Crystal; Symmetry; Case; Theory; Remark; Result
CdTlCl; P4/nmm; -; GGA-PBEsol; -; "density of states within about 0.4 eV of the Fermi energy 0.113 states/eV per atom; highest phonon frequency at q = 0 for the cell used in the calculation 114.2 cm-1"
LaSeS; Cm; -; LDA; doubtful: it includes the strain energy of another functional's geometry; enthalpy of mixing ΔH_mix from the Immm end members LaSe2 and LaS2 15.50 meV per atom
MgCdZn2O4; I-42m; -; SevenNet-l3i5 (machine-learned potential); -; bulk modulus K 116 GPa
Ge5SSe3Te; R3m; 1.5 GPa; GGA-PBEsol; without LO-TO splitting; maximum zone-center phonon frequency (no LO-TO splitting) 239 cm-1
Cs3AuCl2; I4/mmm; -; GGA-PBEsol; -; "single-crystal elastic constant C13 4.00 GPa; single-crystal elastic constant C33 30.81 GPa; single-crystal elastic constant C44 3.32 GPa; ν_VRH 0.301; longitudinal sound speed in the polycrystalline material 2.180 km/s; speed of sound (shear waves, polycrystal) 1.163 km/s"
Mg5ZnSe2Te4; P3m1; -; PET-OMAD-S (machine-learned potential); -; formation energy from the elements -0.86 eV/atom
SrMgZn2F8; Cmmm; +0.8% isotropic strain within the (001) plane; HSE; -; calculated energy band gap 7.28 eV
TiNbVBi; I4/mmm; +1% (100) biaxial strain, out-of-plane dimension fixed; GGA-PBEsol; without LO-TO splitting; maximum zone-center phonon frequency (no LO-TO splitting) 244 cm-1
Sr2Mg3O5; Immm; ε = +1.6% along [001], all other strain components zero; rigid-ion Morse (force field); -; lowest q = 0 optical phonon frequency ν_opt (minus sign if imaginary) 61.86 cm-1
CsRbPdF4; Pmmm; -; r²SCAN+SOC; -; atomic volume 22.7 Å³/atom
NbPd2; Immm; -; SevenNet-l3i5 (machine-learned potential); -; atomic volume 16.1 Å³/atom
InGeTe3; P-31m; -; r²SCAN+D3(BJ); -; CBM effective mass 0.16 m₀
CaNi4S2O6; P-3m1; -; HSE03; -; net magnetic moment μ 0.15 μ_B/atom
ordered RuAl0.75In2.25; P1; +1.2% isotropic strain within the (001) plane; SevenNet-l3i5 (machine-learned potential); -; lowest q = 0 optical phonon frequency ν_opt (minus sign if imaginary) 32.61 cm-1
ordered HgSe0.2Te0.8; R3m; -; PET-OMat-S (machine-learned potential); without LO-TO splitting; maximum zone-center phonon frequency (no LO-TO splitting) 148 cm-1
ordered Sn0.25Si0.75O2; Pmmm; -; GGA-PBEsol; -; "lowest q = 0 optical phonon frequency ν_opt (minus sign if imaginary) 131.4 cm-1; average high-frequency dielectric constant 3.797; average lattice thermal conductivity at 300 K 18.55 W/m·K; direction-averaged lattice contribution to the thermal conductivity at 300 K with every element isotopically pure 19.02 W/m·K; isotropically averaged refractive index n(λ → ∞) 1.949"